Simulation summary

bare Mo(110), reaction PhCOOH → C7H5O2* + H* (by C-H scission; PhCOOH = benzoic acid), 1.12 nm² cell | rev-vdW-DF2//r2SCAN+rVV10 (remark: not checked against measurements) | E(adsorbed products) − E(separated reactants) -3.70 eV
Ru(0001) (clean surface), reaction [C6H13S]* + RuO4 → [C6H13S]ORuO3* at a full inhibitor layer of hexanethiol (bound by HexSH → C6H13S* + ½ H2; 5.7 per nm²), 1.57 nm² surface unit cell | optB88-vdW//r2SCAN+rVV10 (remark: not checked against measurements) | E(adsorbed products) − E(separated reactants) -1.37 eV